First-principles data

baddeleyite-type hafnium oxide, Li–Ti defect pair (Li_i–Ti_Hf), charge -1, spin 1, about C1 symmetry, nucleus: O with 3 Hf at 2.09 to 2.18 Å and 1 Ti at 2.19 Å, 2.19 Å from the atom with the most spin / PBEsol on HSE06 geometries (remark: the sign means little, as η is near 1) / e²qQ/h for ¹⁷O: -0.77 MHz
θ-alumina, N–Mg defect pair (N_O–Mg_Al), charge +1, spin 1/2, on the O site with 3 Al at a mean 1.83 Å and the Al site with 6 O at a mean 1.93 Å, about C1 symmetry, nucleus: O with 1 N at 1.38 Å and 2 Al at 1.86 to 2.23 Å, 1.38 Å from the atom with the most spin / r2SCAN on HSE06 geometries / e²qQ/h for ¹⁷O: -11.9 MHz / Voronoi atomic spin population ρ: 0.193 electrons